{"compound": "ordered In0.2Ga0.8Sb", "space_group": "I-4m2", "method": "PBEsol", "volume [Å³/atom]": 30}
{"compound": "ordered Sn0.25Ge0.5Si0.25O2", "space_group": "C2/m", "system": "-1.5% biaxial strain in the (001) plane", "method": "rigid-ion Morse (force field)", "volume [Å³/atom]": 10}
{"compound": "ordered InSbSe1.5Te1.5", "space_group": "Imm2", "system": "-1% uniaxial strain along [001]", "method": "PET-MAD-S 1.6 (machine-learned potential)", "volume [Å³/atom]": 28}
{"compound": "ordered Ga0.5Al0.5As", "space_group": "P3m1", "method": "PBEsol", "volume [Å³/atom]": 23}